When LaIr2GaSi (I4mm) is calculated with PET-OMat-S (machine-learned potential), the bulk modulus B0 is 130 GPa.
When Sc3CoGa3Ge2 (P-62m) (under uniaxial strain of +0.75% in the [1-100] direction) is calculated with PBEsol, the DOS within ~0.2 eV of EF is 0.308 states/eV per atom, the E_strain is 0.473 meV per atom and the uniaxial stress (+ tensile, − compressive) is 1.194 GPa.
When Sn3SiS4Se4 (P2/m) is calculated with HLE17, the harmonic average of the effective mass of holes over crystal directions is 0.601 m0.
We ran r²SCAN on kesterite Cu2ZnGeTe4 (at 4.5 gigapascals) and found that its volume is 25.3 Å3/atom.
When Co4Fe3Ni (P-4m2) is calculated with PBEsol+DMFT, the largest persistent d-electron local moment in the paramagnet is 1.716 Bohr magnetons, the largest instantaneous d-shell magnetic moment is 2.335 Bohr magnetons and the QP mass enhancement is 2.860.
When half-Heusler YNiBi is calculated with PBEsol, the volume is 21.7 Å3/atom.
When CuCoP2O7 (C2) is calculated with LDA, the maximum local spin moment is 2.744 Bohr magnetons.
When double perovskite Ba2YbTaO6 is calculated with PBEsol (remark: 4f levels left out), the calculated Eg (direct) is 3.442 eV.
When Ir3Cd7 (Im-3m) (biaxial ε∥ = -1%, (111) plane) is calculated with PBEsol, the volume is 20.3 Å3/atom.
We ran PET-OMat-S (machine-learned potential) on Zr2Co4MgZn (Amm2) and found that its polycrystalline shear modulus in the Voigt-Reuss-Hill approximation is 55.56 GPa, its Young's modulus (Voigt–Reuss–Hill average) is 146.7 GPa, its VRH Poisson's ratio is 0.320, its aggregate compressional wave velocity VP is 5.326 km s⁻¹, its polycrystalline shear wave velocity is 2.741 km s⁻¹ and its Debye temperature (elastic) is 376.9 K.
When beta-Li3PO4 (Pmn21) (-1% uniaxial strain along [100]) is calculated with PBEsol, the E_strain is 0.394 meV per atom and the uniaxial stress (+ tensile, − compressive) is -1.010 GPa.
We ran HSE06 on Ru4ZnGa5 (P4/mmm) (remark: doubtful: it includes the strain energy of another functional's geometry) and found that its formation enthalpy is -0.38 eV/atom.